DFT results

- hydroxylated (101) face of α-cristobalite SiO2 with 4.9 OH nm⁻² present as single silanols, band of the symmetric C-H stretch of CH3 bonded to Si (2 modes per cell) at the reacting site after the step O-H* + SiMe3Cl → O-SiMe2Cl* + CH4, 1.6 nm² cell: r2SCAN+rVV10 (remark: not checked against measurements; the product may have lower forms) infrared band strength per cell for out-of-plane polarisation 1.1 km/mol
- 2×1-reconstructed (100) face of silicon with one hydrogen atom chemisorbed on every dimer atom, band of the twist of CH2 bonded to C and Si (mixed with the rock of CH3 bonded to C; the lower in wavenumber of 2 such; one mode per cell) at the reacting site after the step Si-H* + Si(nPr)Cl3 → Si-Si(nPr)Cl2* + HCl, 1.2 nm² cell: DFT (PBEsol) (remark: not checked against measurements; the product may have lower forms; rough, from few k-points) I_IR per cell (in-plane, x + y) 3.8 km/mol